Formula & Symmetry & Case & experiment & Functional & Remark & Result \\
\hline
ScGaO$_{3}$ & Pm$\bar{3}$m & - & - & revPBE & - & frequency of the lowest Γ-point optical mode (negative values denote imaginary frequencies) -214.4 1/cm \\
LaMnPS & P4/nmm & - & - & MACE-MPA-0 (machine-learned potential) & doubtful: it relaxed to a cell whose proportions differ from the given one's by over 8% & frequency of the lowest Γ-point optical mode (negative values denote imaginary frequencies) 79.29 1/cm \\
Ge$_{5}$Si & Imm2 & ε$_{biax}$ = +0.5% in the (001) plane & - & GFN1-xTB (tight binding) & - & frequency of the lowest Γ-point optical mode (negative values denote imaginary frequencies) 65.55 1/cm \\
2H-gallium(III) antimonide & - & (0001)-plane biaxial strain: +1%, cell clamped out of plane & - & r²SCAN & - & frequency of the lowest Γ-point optical mode (negative values denote imaginary frequencies) 42.99 1/cm \\
BiSbSe$_{3}$ & R3m & - & - & SevenNet-l3i5+D3(BJ) (machine-learned potential) & - & frequency of the lowest Γ-point optical mode (negative values denote imaginary frequencies) 43.76 1/cm \\
ordered Ge$_{0.25}$Si$_{0.75}$ & P3m1 & - & - & PW91 & - & frequency of the lowest Γ-point optical mode (negative values denote imaginary frequencies) 86.99 1/cm \\
ordered Hf$_{0.5}$Ti$_{0.5}$Cl$_{4}$ & P2 & uniaxial [001] strain of -1.5% & - & PBE+D3(BJ) & - & frequency of the lowest Γ-point optical mode (negative values denote imaginary frequencies) 45.57 1/cm; average high-frequency dielectric constant 3.566 \\
RuFe$_{3}$C$_{4}$ & R3 & - & - & PET-OMat-S (machine-learned potential) & - & frequency of the lowest Γ-point optical mode (negative values denote imaginary frequencies) 178.6 1/cm \\
ordered In$_{0.2}$Ga$_{0.8}$P & I$\bar{4}$ & - & - & MACE-MPA-0 (machine-learned potential) & - & frequency of the lowest Γ-point optical mode (negative values denote imaginary frequencies) 90.78 1/cm \\
CdSiO3 & R-3c & on the lattice of MgSiO3 & unstrained CdSiO3 (orthorhombic): refractive index = 1.739 (at 589 nm) & GGA-PBE & - & frequency of the lowest Γ-point optical mode (negative values denote imaginary frequencies) 54.70 1/cm; average high-frequency dielectric constant 4.108; long-wavelength index of refraction (isotropic average) 2.027; n$_{e}$ − n$_{o}$ 0.004 \\
ordered Cd$_{0.5}$Zn$_{0.5}$Se$_{0.5}$Te$_{0.5}$ & Pmm2 & ε$_{biax}$ = +1% in the (001) plane & - & Stillinger-Weber (force field) & - & frequency of the lowest Γ-point optical mode (negative values denote imaginary frequencies) 96.91 1/cm \\
zirconium orthogermanate & Cmmm & at the lattice parameters of TiGeO$_{4}$ & - & PET-OMat-S (machine-learned potential) & - & frequency of the lowest Γ-point optical mode (negative values denote imaginary frequencies) -98.13 1/cm \\